DFT results

compound & symmetry & system & method & remark & on-site force constant (stiffest axis, with all other atoms held) [eV/Å²] & on-site force constant (middle axis, with all other atoms held) [eV/Å²] & on-site force constant (softest axis, with all other atoms held) [eV/Å²] \\
\hline
monoclinic gallium sesquioxide & - & sulfur incorporated on the oxygen sublattice complexed with zinc incorporated on the gallium sublattice, charge +3, at a 6-fold site of Ga and a 4-fold site of O, C1 but nearly Cs symmetry, atom: the defect's S, with 2 O, 1 Zn and 1 Ga as neighbours & r2SCAN & - & 38.4 & 34.7 & 18.5 \\
2H-moly disulfide & P6$_3$/mmc & oxygen incorporated on the sulfur sublattice complexed with a molybdenum-site vacancy, 2H polytype, at the measured lattice, charge -2, C1 symmetry, atom: the defect's O, with 2 Mo as neighbours & r2SCAN & the structure may be metastable in r2SCAN & 19.6 & 11.7 & 5.88 \\